First-principles data

[r2SCAN+rVV10] rhombohedral NpSm3Rb4S8 [R-3m, No. 166]: volume = 28.3 Å³ per atom